DFT results

| Crystal | Symmetry | Case | Method | Remark | Result |
|---|---|---|---|---|---|
| BiNbSe4 | No. 115 | - | revTPSS | doubtful | density of states within about 0.2 eV of the Fermi level 0.325 states/eV per atom |
| Cu3Co | No. 225 | on the lattice of Cu3Al | GGA-PBE | - | density of states within about 0.2 eV of the Fermi level 1.382 states/eV per atom; mean Fermi velocity 2.206 10⁵ m/s; spin polarisation near the Fermi level -75.11 %; largest spin moment on one atom 1.598 μB; Drude plasma energy (mean over directions) 6.246 eV; resistivity times mean free path, ρλ (mean over directions) 6.729 10⁻¹⁶ Ω m² |
| Ti2P3I3 | No. 6 | on the lattice of Hf2P3I3 | r²SCAN+D3(BJ) | doubtful | density of states within about 0.2 eV of the Fermi level 0.294 states/eV per atom |
| MoOS | Cmmm | - | GGA-PBEsol | - | density of states within about 0.2 eV of the Fermi level 0.451 states/eV per atom |
| TiNbN2 | No. 123 | -0.8% uniaxial strain along [001] | GGA-PBE | doubtful: the k-mesh, or the interpolation on it, may be too coarse | density of states within about 0.2 eV of the Fermi level 0.481 states/eV per atom; mean Fermi velocity 7.439 10⁵ m/s |
| MgLa6Al | No. 123 | +3% uniaxial strain along [001], other dimensions held | GGA-PBEsol | - | density of states within about 0.2 eV of the Fermi level 1.347 states/eV per atom; energy relative to the unstrained cell 5.053 meV/atom; uniaxial stress, positive in tension 1.682 GPa |
| Li2RhGa | No. 216 | +3% biaxial strain in the (001) plane | GGA-PBEsol | - | density of states within about 0.2 eV of the Fermi level 0.334 states/eV per atom; mean Fermi velocity 7.496 10⁵ m/s; mean in-plane stress, positive in tension 3.026 GPa |
| Co2RuAl | No. 225 | - | LAK | - | density of states within about 0.2 eV of the Fermi level 0.211 states/eV per atom; mean Fermi velocity 8.765 10⁵ m/s; spin polarisation near the Fermi level 52.08 %; largest spin moment on one atom 1.742 μB |